According to rev-vdW-DF2 with spin-orbit coupling, few-layer WSe2 (N = 4, stacking order AbA BcB AbA BcB) (stacking listed bottom to top, anions in uppercase) (remark: not checked against measurements) has a share of the CBM partial charge density in layer 1 from the bottom of 16 %, a share of the CBM partial charge density in layer 2 from the bottom of 29 %, a share of the CBM partial charge density in layer 3 from the bottom of 41 % and a share of the CBM partial charge density in layer 4 from the bottom of 14 %.